Simulation summary

- ThRhSb$_{2}$ (space group P4/nmm, tetragonal): PBEsol volume 23 Å³ per atom
- ScBeAlC$_{2}$ (space group P2$_{1}$/m, monoclinic): r2SCAN volume 10 Å³ per atom